polar o-HfO₂ with 6.25% of the cations replaced by Si, (111) film at 0% biaxial strain, one quasi-random Hf30Si2O64 cell, lowest unconstrained path found for polarization reversal in 32 formula units / r2SCAN+rVV10 / volume per cation at the transition state: 33.22 Å³ / calculated electronic band gap (at the transition state): 4.80 eV
reaction Mo(cyclo[CCHCHCHCH])(Cp)* → Mo(Cp)* + cyclo[CCHCHCHCH]* on Mo(321) / harmonic transition-state theory on RPBE//rev-vdW-DF2 / log10 k_fwd (s⁻¹) at 200 °C: 10.0 / log10 k_fwd (s⁻¹) at 300 °C: 10.5 / log10 k_fwd (s⁻¹) at 400 °C: 10.9 / log10 of the reverse rate constant in s⁻¹ at 300 °C, per site at unit coverages: 11.0
gas-phase dissociation Rh(CNMe)⁺ → Rh + CNMe⁺, CNMe: methyl isocyanide / ωB97M-V//ωB97X-D3(BJ) (remark: not checked against measurements; a ground state's spin is unsure; an atom's spin-orbit lowering may be too small) / fragmentation energy at 0 K: 7.13 eV
non-crystalline Ga₂O₃, Ga atom (bonded to 4 O; 2.65 Å from the defect) at interstitial H (charge -1; as a hydroxyl; nearest metals Ga at 2.5 Å, Ga at 2.5 Å, Ga at 2.6 Å, Ga at 2.7 Å and Ga at 2.7 Å) / DFT (r2SCAN) (remark: such values missed their lab check; a learned potential made the glass; metals trap two of the electrons, and in HSE06 such forms are almost never as stable as charge +1; includes a lasting rearrangement of the glass; the sign means little, as η is near 1) / ⁷¹Ga C_Q: -12.1 MHz / quadrupole asymmetry parameter η: 0.95
methylated a-SiO₂ (SiOCH model) with 2.8 Si-CH₃ and 1.4 OH per nm², reaction CoCp(CO)2 → Co(C5H5)(CO)* + CO (CoCp(CO)2 = dicarbonyl(cyclopentadienyl)cobalt) at a full inhibitor layer of bis(dimethylamino)dimethylsilane (bound by SiMe2(NMe2)2 + H* → SiC4H12N* + C2H7N; 0.7 per nm²), 1.45 nm² cell, gas at 10 Pa / transition-state theory on r2SCAN+rVV10 (remark: not checked against measurements; one patch of a glass that a learned potential made; the slab may have a lower form; with estimated vibrations) / log10 of the prefactor of the reaction from the adsorbed state in s⁻¹ at 250 °C: 12.5 / log10 of the first-order rate constant for reaction of the adsorbed species, in s⁻¹, at 250 °C: -11.3
polar Pca2_1 Hf₀.₅Zr₀.₅O₂(001) slab between the Zr faces of two ZrN(111) electrodes shorted together, 8 cation planes thick, ordered alloy, rock-salt ZrN strained to fit the film, abrupt single-domain model, polarization counted from cubic fluorite / TASK on r2SCAN+rVV10 geometries (remark: not checked against measurements; the electrode is strained by up to 6.7%; a band edge is near the Fermi level in r2SCAN+rVV10, so carriers may spill into the film) / electric field in the film perpendicular to the interfaces (positive in the polarisation direction): -5.5 MV/cm
amorphous InGaZnO4 (cooled at 3 K/ps), O atom (bonded to 1 In and 2 Ga; 2.55 Å from the defect) at an O vacancy holding two H (charge 0; as two H on metals; the missing O was bonded to 2 In, 1 Ga and 1 Zn; nearest metals Ga at 1.7 Å, Zn at 2.0 Å, In at 2.2 Å, In at 2.6 Å and Zn at 3.3 Å) / HSE06 on r2SCAN geometries (remark: such values missed their lab check; a learned potential made the glass) / NQCC C_Q for ¹⁷O: 4.73 MHz
In-Ga-Zn oxide (amorphous, 1:1:4 metal atomic ratio), Zn atom (bonded to 6 O; 3.35 Å from the defect) at an O vacancy holding one H (charge +1; as H on metal; the missing O was bonded to 1 In and 3 Zn; nearest metals Zn at 1.9 Å, Zn at 1.9 Å, Zn at 1.9 Å, In at 2.4 Å and Zn at 3.4 Å) / DFT (r2SCAN) (remark: such values missed their lab check; a learned potential made the glass) / ⁶⁷Zn quadrupolar coupling constant C_Q: 14.9 MHz / quadrupole asymmetry parameter η: 0.73
gas-phase ion-pair formation e⁻ + Cu(OiPr) → Cu⁻ + OiPr⁺ (rearranged) + e⁻ / PBE0-D3(BJ)//ωB97X-D3(BJ) (remark: not checked against measurements) / thermochemical threshold at 0 K: 6.97 eV
β-Si₃N₄(0001) terminated with 6.0 NH₂ and 6.0 NH groups per nm², reaction N-H* + ZrCp(NMe2)3 → N-Zr(C5H5)(NMe2)2* + HNMe2 (first ligand exchange), 1.50 nm² cell / HSE06-D3(BJ)//r2SCAN+rVV10 (remark: r2SCAN+rVV10 missed its lab check on barriers) / activation energy with respect to the adsorbed reactant: 1.10 eV / ΔE‡ measured from the infinitely separated reactants: 0.14 eV / activation energy of the reverse reaction starting from the adsorbed products: 0.31 eV
gas-phase reaction Cd(NEtMe)2 → CdH(NEtMe) + MeN=CHMe / ωB97M(2)//PBE0-D3(BJ) (remark: not checked against measurements) / one-step activation enthalpy at 298 K: 169.5 kJ mol⁻¹
amorphous In-Ga-Zn oxide (In:Ga:Zn = 1:3:6), O atom (bonded to 1 In, 1 Ga and 2 Zn; 2.69 Å from the defect) at an O vacancy holding two H (charge +2; as one H on metal and a hydroxyl; the missing O was bonded to 1 In, 1 Ga and 2 Zn; nearest metals Ga at 1.9 Å, Zn at 2.0 Å, Zn at 2.2 Å, In at 3.1 Å and Ga at 3.5 Å) / LAK on r2SCAN geometries (remark: such values missed their lab check; a learned potential made the glass) / NQCC C_Q for ¹⁷O: -2.88 MHz
wurtzite Al₀.₆₇Sc₀.₃₃N with 6.25% Zn on the cation sublattice compensated by V_N on 2.08% of N sites, stress-free, one quasi-random Al29Sc16Zn3N47 cell / DFT (LDA) / ε_⊥(0) relative to c at fixed strain: 10.08 / static dielectric constant parallel to c at constant strain, ε_∥^S: 14.18
monoclinic ZrO₂, space group P21/c, with Si substituted on 6.25% of the cation sublattice, clamped to the polar phase's (001) plane at -2% biaxial strain, in its own lowest orientation, one quasi-random Zr30Si2O64 cell / DFT (PBEsol) (remark: not checked against measurements; the monoclinic phase is strongly distorted) / energy difference from the polar Pca2_1 film, E − E_film(Pca2_1): -28.3 meV per formula unit
bare α-Al2O3(0001), surface Al atom (bonded to 3 O, and to N of the adsorbate; 0.3 Å above the adsorbate-free surface's top heavy atom) beside intact adsorbed SiH2(NEt2)2, coverage 0.73 per nm² / PBEsol ΔSCF on r2SCAN+rVV10 geometries (remark: its lab check passed, but had no case like this; partly dissociated, with a bond stretched by over 18%) / aluminum 2p3/2 core-electron binding energy shift (ΔCEBE) from the same level in the substrate: -0.76 eV
In-Ga-Zn oxide (amorphous, 2:1:1 metal atomic ratio), O atom (bonded to 1 In and 2 Ga; 3.10 Å from the defect) at an O vacancy (charge 0; the missing O was bonded to 2 In and 2 Zn; nearest metals In at 1.3 Å, In at 1.8 Å, Zn at 2.3 Å, Zn at 2.7 Å and Ga at 3.5 Å) / DFT (r2SCAN) (remark: such values missed their lab check; a learned potential made the glass; includes a lasting rearrangement of the glass) / NQCC C_Q for ¹⁷O: 4.96 MHz / quadrupole asymmetry parameter η: 0.72
titanium at a Σ = 7 (111) twist boundary in an fcc copper bicrystal, one solute atom per 1.16 nm² / DFT (r2SCAN) (remark: not checked against measurements) / free surface segregation energy E_seg (bulk Cu substitutional reference, as-cleaved solute site, exothermic negative): 0.21 eV
S in place of one Co atom 1.9 Å below the ferromagnetic Co(0001) surface / rev-vdW-DF2 (remark: this method missed its lab check on pure metals) / substitution energy with S referenced to gas-phase H₂S minus H₂ and Co to ferromagnetic bulk Co: 0.72 eV / segregation energy E_seg with respect to the same type of site at a depth of 4.0 Å (negative if this site is favoured): 0.22 eV
GaAl₇N₈ (Cm, #8), arsenic-on-aluminum substitution (As_Al), an ordered alloy, on the 2a site with 4 N neighbours at a mean 1.90 Å, with the pure elements as reservoirs / rev-vdW-DF2 with HSE06 band edges (remark: not checked against measurements) / defect formation enthalpy with the Fermi energy at midgap: 5.55 eV / thermodynamically stable charge state at E_F = E_VBM + E_g/2: 2 e
non-crystalline In₂O₃, In atom (bonded to 6 O; to 5 O without the defect; 3.10 Å from the defect) at interstitial H (charge -1; as H on metal; nearest metals In at 1.7 Å, In at 2.0 Å, In at 3.0 Å, In at 3.1 Å and In at 3.1 Å) / DFT (r2SCAN) (remark: such values missed their lab check, which had only other elements; a learned potential made the glass; usually not the lowest form at this charge; includes a lasting rearrangement of the glass) / ¹¹⁵In quadrupolar coupling constant C_Q: 348 MHz / quadrupole asymmetry parameter η: 0.69
gas-phase reaction GeMe4 + NH3 → GeMe3(NH2) + CH4 / CCSD(T)//PBE0-D3(BJ) (remark: not checked against measurements; the barrier from the reactants' complex may be much higher) / Δ‡H (one step, 298 K, from separated reactants): 236.1 kJ mol⁻¹
aluminum nitride, arsenic-on-aluminum substitution (As_Al), in its lowest form at each charge / DD-r2SCAN (remark: not checked against measurements) / relaxation volume for q = +2, E_F at the VBM: 0.6 Å³ / defect relaxation volume in charge state +2 at E_F = E_CBM: 14.6 Å³ / change in formation energy per unit tensile biaxial strain in the (001) plane for charge state +2 with the Fermi level at the valence band maximum: 203 meV/% / formation energy change per unit tensile strain under [100] uniaxial stress, q = +2, E_F at the valence band maximum: 72 meV/%
SiMe2Cl2 adsorbed on Ir(111), with a quarter layer of O in fcc hollows (2×2), coverage 0.98 per nm², intact / r2SCAN+rVV10 (remark: at best metastable, as a reacted form is lower in r2SCAN+rVV10) / shortest Cl(adsorbate)-Ir(surface) bond length: 2.55 angstrom / largest Δd(Si-Cl) on adsorption: 0.077 angstrom
Zn-Ti co-doped wurtzite Al₀.₆₇Sc₀.₃₃N with 4.17% Zn and 4.17% Ti on the cation sites, stress-free, one quasi-random Al28Sc16Ti2Zn2N48 cell / DFT (LDA) / stiffened longitudinal acoustic velocity along c: 8.13 km/s
reaction MoO2Br2* + SiCl3* → MoO2Br* + SiBrCl3* on Si-terminated hexagonal MoSi2(10-11) / optB88-vdW//rev-vdW-DF2 (remark: this method puts whole depositions too far uphill) / reaction energy with each species adsorbed separately: 0.37 eV
NiCl₂(10-14) plus one NiCl₂ unit, reaction Ni* + 2 Cl* + 2 NH3(g) → NiCl2(NH3)2(g) at the added Ni atom (originally bonded to 4 Cl), 1.44 nm² cell / HSE06-D3(BJ)//r2SCAN+rVV10 (remark: not checked against measurements; another spin state is close in energy) / total reaction energy per atom removed: -0.78 eV
AlN:Li,Ti (4.17 and 8.33 cat%, respectively), layered hexagonal structure with the layers fixed flat, stress-free, one quasi-random Al42Ti4Li2N48 cell / r2SCAN+rVV10 (remark: not checked against measurements) / a-axis length: 3.314 angstrom / lattice constant c: 4.141 angstrom
polar orthorhombic (Pca21) Hf0.5Zr0.5O2 with La on 6.25% of the cation sites and compensating vacancies on 1.56% of the O sites, stress-free, one quasi-random Hf15Zr15La2O63 cell / DFT (r2SCAN) (remark: not checked against measurements) / bulk modulus (Voigt–Reuss–Hill average): 196 GPa / shear modulus (Voigt–Reuss–Hill average): 99 GPa
4H-silicon carbide, yttrium-on-silicon substitution (Y_Si), in its lowest form at each charge / DD-r2SCAN (remark: not checked against measurements) / lowest principal elastic dipole moment at charge -1 and E_F = E_v (positive sign: defect expands the lattice): 20.2 eV / second-largest principal value of the elastic dipole tensor P_ij at q = -1 with the Fermi level at the valence band edge (positive sign for expansion): 23.0 eV / maximum principal elastic dipole, charge -1, E_F − E_VBM = 0 (positive for expansion): 23.0 eV
a parallel bilayer of Bi2Se3 on InSe in AbbA CaBcA stacking, sites lettered from the bottom, anions in capitals, strained to a common lattice / rev-vdW-DF2 (remark: not checked against measurements) / VB edge position relative to E_vac on the upper side: -5.772 eV / energy of the conduction band bottom with the top-side vacuum level set to zero: -5.108 eV
BAs (F-43m), slip by 1/2[1-10] on (111), in the shuffle set, with 10×10²⁰ free electrons per cm³ / HSE06 on r2SCAN geometries (remark: not checked against measurements) / unstable stacking energy, atoms relaxed laterally as well as along the fault normal: 2637 mJ/m²
gaseous Si(CH3)3(OSi(OSiH3)3) / ωB97X-D3(BJ) / permanent electric dipole moment (μ): 1.66 D